Computed values

With rigid-ion Morse (force field), we obtain for O<sub>9</sub>SnSr<sub>3</sub>Zr<sub>2</sub> (P4/mmm, no. 123) a lowest optical phonon at the zone centre (negative if imaginary) of 70.55 cm⁻¹.
Calculations on I<sub>4</sub>LiNa<sub>3</sub> (P-43m, no. 215) with GGA-PBE yield a lowest optical phonon at the zone centre (negative if imaginary) of 26.08 cm⁻¹, a mean electronic relative permittivity of 2.710, a long-wavelength refractive index (mean over directions) of 1.646 and a birefringence (extraordinary less ordinary index) of 0.000.